First-principles data

| Formula | Symmetry | Method | Elastic modulus c11 [GPa] | Elastic modulus c12 [GPa] | Elastic modulus c13 [GPa] | Elastic modulus c22 [GPa] | Elastic modulus c23 [GPa] | Elastic modulus c33 [GPa] |
|---|---|---|---|---|---|---|---|---|
| PdSiSe3 | C2/m | r2SCAN+rVV10 | 33.3 | 10.5 | 13.3 | 129 | 16.7 | 28.5 |